Calculated properties

| crystal | space group | functional | remark | ΔE (vs. I4̄ phase) [meV/atom] |
|---|---|---|---|---|
| LiH₂N | P4₂/ncm | r2SCAN+D3(BJ) | doubtful: it includes the strain energy of another functional's geometry | 25.97 |